First-principles data

4H-SiC [P63mc], complex of a S substitutional on C and a Ti substitutional on Si, ground-state structure at each charge state q by DD-r2SCAN (remark: not checked against measurements) → algebraically smallest eigenvalue of Pij, the elastic dipole tensor, in the +2 charge state with EF at the valence-band edge (positive if the crystal expands) 1.9 eV, second-largest principal value of the elastic dipole tensor Pij at q = +2 with the Fermi level at the valence band edge (positive sign for expansion) 28.5 eV, largest principal value of the elastic dipole tensor in charge state +2 with the Fermi level at the VBM (positive for lattice expansion) 28.5 eV
H2O2 on Rh(111) in the presence of preadsorbed acac (1.9 ligands/nm²), 1.57 nm² cell, acac: acetylacetonate by rev-vdW-DF2 (remark: an adsorbed state may be short-lived) → minimum adsorbate–surface O–Rh distance 2.13 angstrom, maximum O-H bond length within the adsorbate 1.03 angstrom, internal O-O bond length of the adsorbate 1.49 angstrom
amorphous In-Ga-Zn oxide (In:Ga:Zn = 2:1:2), Ga atom (bonded to 5 O; 3.75 Å from the defect) at interstitial H (charge -1; as H on metal; nearest metals In at 1.8 Å, In at 2.0 Å, Zn at 2.4 Å, Zn at 2.7 Å and In at 3.2 Å) by LAK on r2SCAN geometries (remark: such values missed their lab check; a learned potential made the glass; usually not the lowest form at this charge) → ⁷¹Ga quadrupole coupling constant (C_Q) 16.8 MHz
As vacancy in the interfacial region between Al2O3 and the Ga-terminated GaAs(001) substrate, 1.7 Å into the GaAs from interface 1, the upper cation-terminated (001) face of GaAs against Al2O3, site bonded to 4 Ga by HSE (remark: one site in one model; one charge is only metastable; the defect moves or rebonds away from this site; includes a wider rearrangement of the stack; a lower state of another sort isn't counted; not converged with the cell's size; this method missed its lab check) → energy of the +2/+1 transition level relative to the valence-band edge of GaAs -0.11 eV, energy from the +2/+1 defect transition level up to the GaAs CBM 1.36 eV, trap energy ET − EV for the +2/+1 transition, with respect to the a-Al2O3 valence band 2.64 eV, EC − Et (+2/+1, a-Al2O3) 2.80 eV